Calculated properties

HSE06 on r2SCAN geometries predicts that an H atom (neighbours Ga at 1.65 Å (which has 3 O), Ga at 1.75 Å (4 O); nearest O at 2.49 and 2.52 Å; H at 2.28 Å) at an O vacancy holding two H (charge 0; as two H on metals; the missing O was bonded to 3 Ga; nearest metals Ga at 1.6 Å, Ga at 2.1 Å, Ga at 2.4 Å, In at 3.3 Å and Ga at 3.4 Å) in amorphous InGaO_x (In/Ga = 1/1) (remark: such values missed their lab check, which had only other elements; a learned potential made the glass; includes a lasting rearrangement of the glass) has a C_Q (e²qQ/h) of ²H of 0.102 MHz and an electric field gradient asymmetry parameter of 0.04.